Computed values

rVV10 predicts that a 2D sheet of Bi5 S6 Sb3 Se6 has a ΔE_mix vs. isostructural 2D Bi4S3Se3 and 2D Sb4S3Se3 of 2.731 meV per atom.